Calculated properties

crystal  symmetry  method  average volume per atom [Å³/atom]
CsMn2SbS  Cmcm  r2SCAN+rVV10  28.2